(100)-oriented tetragonal TiBe8Ge7P16 surface (P-4) | r²SCAN | E_surf: 1.09 J/m²
Al2WO6 (P321) | DD-r²SCANH with spin-orbit coupling | calculated band gap: 4.80 eV
monoclinic La5Ge3 (C2/m) | r²SCAN | calculated band gap: 0.00 eV; vs experiment: La5Ge3 (P63/mcm): band gap 0 eV (metallic, no gap)
orthorhombic CaY2O4 (Pnma) | r²SCAN | bulk elastic modulus: 104 GPa
(101)-oriented chalcopyrite silver aluminum telluride surface | r²SCAN+rVV10 | E_surf: 0.45 J/m²
ZrCuGe (I4/mmm) | GGA-PBEsol | bulk elastic modulus: 146 GPa
monoclinic Ni4GeAs (P21/m) | r²SCAN | magnetic moment: 0.00 μ_B/atom
Hf3TiO8 (I-42m) | HSE | calculated smallest direct band-gap energy E_g,dir: 5.33 eV | calculated band gap including spin-orbit coupling: 5.15 eV
rhombohedral NaYS2 (sodium yttrium sulfide) (R-3m) | r²SCAN+rVV10 | bulk elastic modulus: 51 GPa
orthorhombic CoGa3Si2O10 (P21212) | r²SCAN | bulk elastic modulus: 161 GPa
tetragonal Rh2Hg5As4 (P4/mnc) | r²SCAN+rVV10 | density ρ: 10.90 g/cm³ | energy relative to competing phases: 286 meV/atom | cohesive energy: 2.54 eV/atom | DOS at the Fermi level: 0.42 per eV per atom
monoclinic PtRh2S4 (C2/m) | r²SCAN+rVV10 | calculated band gap: 0.00 eV
triclinic Er6IrI10 (P-1) | r²SCAN+rVV10 | density ρ: 6.68 g/cm³ | energy relative to competing phases: -1 meV/atom
CdAlSbTe (Pmn21), (010) surface | r²SCAN+rVV10 | E_vac − E_VBM: 5.00 eV
tetragonal Na4Rh2As4F (P4/mnc), face: (0 0 1) | r²SCAN+rVV10 (remark: with most of the surface rearranged) | ⟨γ⟩_Wulff: 0.79 J/m² | Wulff area fraction of the main facet family: 34 % | Wulff shape flatness: 1.31 | Wulff shape elongation: 1 | ECS sphericity: 0.94 | energy of formation of a 5 nm nanocrystal: -0.732 eV/atom
cubic PbIn2O4 (Fd-3m) | r²SCAN | density ρ: 7.80 g/cm³ | energy relative to competing phases: 56 meV/atom | cohesive energy: 4.33 eV/atom